First-principles data

According to DFT (r2SCAN), BaMnSbSe4 (space group P21/c) has a volume of 31.1 Å³/atom.
At the DFT (r2SCAN) level, Ca2TiReO6 (space group P21/c) shows a calculated band gap of 0.49 eV.
At the DFT (r2SCAN) level, orthorhombic In4B (space group #65) shows a formation energy of 0.06 eV/atom.
At the DFT (r2SCAN) level, orthorhombic GeRu2O6 (space group #60) shows a magnetic moment of 0.00 μB/atom.
At the r2SCAN+U level, CrMo2O6 (space group P21/c) shows a bulk modulus of 212 GPa.
At the r2SCAN+rVV10 level, triclinic In4As2S3 (space group #1) (spin polarisation off) shows a volume of 27.5 Å³/atom.
According to DFT (r2SCAN), Cs2MgGe4 (space group F-43m) has a formation energy of -0.23 eV/atom.
According to DFT (PBEsol), the trigonal Na2In3Bi3 (01-11) surface (space group #156) has a surface energy of 0.37 J/m2.